{"compound": "(112̄0)-oriented LiAgCl₂ surface", "space_group": "#160", "system": "4.0-Å-thick slab", "method": "LDA", "VBM depth below vacuum [eV]": 6.6}